DFT results

Si(111) surface with each topmost Si atom bonded to one F atom, etch step (*Si)3SiF + NH3(g) → (*Si)3Si(NH2) + HF(g) (NH3 replacing F), 1.15 nm² surface cell
functional: RPBE//r2SCAN+rVV10
remark: not checked against measurements
binding energy of the reactant to the surface (negative if bound): 0.24 eV
E(separated products) − E(separated reactants): 0.62 eV
ΔE_rxn from isolated reactants to adsorbed products (before desorption): 0.74 eV
energy required to desorb the volatile reaction product: -0.12 eV

OH-terminated α-quartz SiO2(0001) (9.7 geminal silanols/nm²), etch step (*O)2Si(OH)2 + HF(g) → (*O)2SiF(OH) + H2O(g) (HF replacing OH), 1.44 nm² surface cell
functional: ωB97M-V//r2SCAN+rVV10 with a CCSD(T) cluster correction
remark: not checked against measurements
initial-state adsorption energy E_ads (negative values indicate binding): -0.44 eV
E_rxn, isolated reactants to isolated products: -0.01 eV
energy of reaction from the isolated reactants to the adsorbed products, without desorption: -0.47 eV
reaction energy of the product desorption step: 0.46 eV